DFT results

Within optPBE-vdW, orthorhombic Ti₂NbCN₂ (Imm2) is found to have a computed band gap of 0.0 eV. Within HSE06+D3, fluorite-type SrCl2 (Fm-3m) (-2.4% uniaxial strain along [110], other dimensions held) is found to have a computed band gap of 6.7 eV. When unstrained SrCl2 (Fm-3m) is measured, the band gap is 7.5 eV. Within SCAN0, RbHS (I4/m) (on the lattice of CsHS) is found to have a computed band gap of 5.1 eV. Within r2SCAN, epsilon-NiIn (P6/mmm) is found to have a computed band gap of 0.0 eV. Within HSE06, trigonal Mg₆IrRh₂ (P3̄m1) is found to have a computed band gap of 0.0 eV. Within r2SCAN+rVV10, monoclinic MoGaO₃ (P2₁/m) (remark: not the ground state) is found to have a computed band gap of 0.7 eV. Within HSE06, cubic CuIn₂ (Fm3̄m) is found to have a computed band gap of 0.0 eV. monoclinic MoRu₂ (C2/c) (on the lattice of MoNi2) was studied in PBEsol, where its computed band gap equals 0.0 eV. Ru2AgGa4 (I4/mmm) was studied in rev-vdW-DF2, where its computed band gap equals 0.0 eV. tetragonal KRbH₂F₄ (I422) (at 8 GPa) was studied in HSE06, where its computed band gap equals 9.9 eV. Within HSE06, tetragonal FePdPt₂ (P4/mmm) (+0.75% uniaxial strain along [110]) is found to have a computed band gap of 0.0 eV. orthorhombic BiTaO₄ (Pnc2) was studied in TASK, where its computed band gap equals 4.4 eV. Experiment gives BiTaO4 (phase not stated) a band gap of 2.7 eV.